IIrTe (space group #11) | optB88-vdW | net magnetic moment 0.0 μB per atom
Cl2TeZr (space group #44) | r²SCAN+D4 | net magnetic moment 0.0 μB per atom
Cs4MgI6 (space group R-3c) | r2SCAN | net magnetic moment 0.0 μB per atom
YIr (space group Pnma) | r2SCAN | net magnetic moment 0.0 μB per atom
AuCs2NbS4 (space group #11) | r²SCAN+rVV10 | net magnetic moment 0.0 μB per atom
GeP3Pt4Sr4 (space group #4) | r2SCAN | net magnetic moment 0.0 μB per atom
Li2CaTiO4 (space group Pmn21) | r2SCAN | net magnetic moment 0.0 μB per atom
Rb2Ti3O7 (space group C2/m) | r2SCAN | net magnetic moment 0.0 μB per atom